Computed values

Within r2SCAN meta-GGA, Al$_{16}$Pd$_7$Ti$_6$ (I4mm) (remark: the magnetic order is undecided) is found to have a magnetic moment per atom of 0.1 μB/atom.

The (120) surface of orthorhombic triiron boride was studied in r2SCAN meta-GGA, where its surface formation energy equals 2.9 J/m^2.

Within r2SCAN meta-GGA, the (111) surface of TiGe$_2$O$_6$ (Pbcn) is found to have a surface formation energy of 1.4 J/m^2.

GaZrSc$_2$ (P$\bar{3}$m1) was studied in r2SCAN meta-GGA, where its ΔH$_f$ equals -0.4 eV per atom.

jacobsite (manganous ferrite) (start: HSE06) was studied in spin-polarised G₀W₀@HSE06, where its separation between the conduction band edge and the lowest unoccupied d level in G₀W₀ starting from HSE06 equals 0.00 eV.

Ag$_6$Ba$_5$C$_{32}$ (P2/m) was studied in r2SCAN+rVV10, where its B$_0$ equals 90 GPa.

The (110) surface of Mn3Co8Si5 (Pm-3m) was studied in r2SCAN meta-GGA, where its surface formation energy equals 2.2 J/m^2.

AlBeLuO$_4$ (Pnma) was studied in DFT (PBEsol), where its shear modulus G equals 92 GPa and its modulus of elasticity in tension equals 238 GPa.